interstitial H near the Si(001)/HfSiO4 interface, 0.6 Å into the Si from interface 1, the upper (001) face of Si against HfSiO4, bonded to 1 O at charge +1, bonded to 2 Hf at charge -1 | HISS (remark: one site in one model; one charge is only metastable; its depth differs with its charge; the same calculation in HSE06 missed its lab check) | +1/0 trap level above the silicon valence band edge 2.25 eV
a Si vacancy near the interface of SiO2 on Si(111), 4.0 Å into the Si from interface 1, at a site bonded to 4 Si | r²SCAN (remark: one site in one model; a nearby site is lower; a lower state of another sort isn't counted; the same calculation in HSE06 missed its lab check) | 0/-1 trap level above the silicon valence band edge 0.54 eV
Si vacancy containing 3 H atoms close to the interface between Si3N4 and the underlying Si(001), 1.2 Å into the Si from interface 1 | HISS (remark: one site in one model; the same calculation in HSE06 missed its lab check) | 0/-1 trap level above the silicon valence band edge 1.11 eV
near-interface N–H complex (N on the Si site) in Si4O5N2/Si(001), 7.3 Å into the Si from interface 1 | TASK (remark: one site in one model; one charge is only metastable; the same calculation in HSE06 missed its lab check) | +2/+1 trap level above the silicon valence band edge -0.60 eV